First-principles data

r2SCAN+rVV10 run on methyl-terminated amorphous SiO2 with residual OH (2.8 Si-CH3 and 1.4 OH per nm²), a model of SiOCH, full inhibitor layer of phenylphosphonic acid (bound by PhPO3H2 + OH* → PC6H6O3* + H2O), 1.45 nm² supercell, coverage of 0.7 molecules/nm² (remark: another form might fill its gaps; one patch of a glass that a learned potential made; the slab may have a lower form; this layer may not form) finished: top of the occupied states of the slab on the absolute (vacuum) energy scale = -6.72 eV, E_LUMO of the slab relative to E_vac = -1.76 eV
r2SCAN+rVV10 run on slab of Si(110) whose top-layer atoms are each capped with one H, etch step (*Si)(*SiH)2SiH + HF(g) + HF(g) → (*Si)(*SiH)2SiF + HF(g) + H2(g) (HF replacing H, with a second HF as the proton's relay), computational cell spanning 1.25 nm² in the surface plane (remark: its k-points omit Γ, so the gap may be too wide) finished: highest occupied level of the slab relative to the vacuum level before reaction = -5.31 eV, energy of the lowest unoccupied state of the initial slab, referenced to vacuum = -3.23 eV, slab HOMO energy vs. vacuum after reaction, with any gas-phase product removed = -5.45 eV